Computed values

## SiGe7 (P-4m2), -1.5% uniaxial strain along [001]
GFN1-xTB (tight binding) results
energy relative to the unstrained cell: 1.164 meV/atom
uniaxial stress, positive in tension: -1.026 GPa